First-principles data

Pt2In (P63/mmc) (-2% biaxial strain in the (0001) plane) was studied in WC, where its DOS near E_F (about ±0.2 eV) equals 0.269 states/eV per atom, its strain energy per atom equals 18.90 meV atom⁻¹ and its avg. in-plane stress (+ = tension) equals -9.385 GPa. Within MVS, hexagonal GeIr (P6_3/mmc, no. 194) is found to have a DOS near E_F (about ±0.2 eV) of 0.333 states/eV per atom and a mean carrier speed at the Fermi energy of 8.580 10⁵ m/s.